1. hafnium zirconium molybdenum silicide (HfZr<sub>3</sub>Mo<sub>2</sub>Si<sub>4</sub>) (#38): vdW-DF-cx density of states within about 0.2 eV of the Fermi level 0.360 states/eV per atom
2. HgBe3S3Te (R3m): r²SCAN density of states within about 0.2 eV of the Fermi level 0.198 states/eV per atom, elastic constant C11 126.3 GPa, elastic constant C12 49.49 GPa, elastic constant C13 6.38 GPa, elastic constant C33 39.91 GPa, elastic constant C44 -3.61 GPa
3. Zr-Pd-Ni-Al compound Zr<sub>3</sub>Pd<sub>2</sub>NiAl<sub>3</sub> (#189), -0.5% strain applied along the [11-20] axis: r²SCAN density of states within about 0.2 eV of the Fermi level 0.413 states/eV per atom, energy relative to the unstrained cell 0.275 meV/atom, uniaxial stress, positive in tension -0.630 GPa
4. Ru-Al-Co compound Ru<sub>3</sub>AlCo<sub>3</sub> (#160): BEEF-vdW (remark: not the ground state) density of states within about 0.2 eV of the Fermi level 1.273 states/eV per atom, spin polarisation near the Fermi level -20.98 %, largest spin moment on one atom 1.586 μB